Simulation summary

[r2SCAN meta-GGA] tetragonal Ti2MnCu (space group P4/mmm, no. 123): ⟨ε2^inter⟩ (800–2500 nm) = 22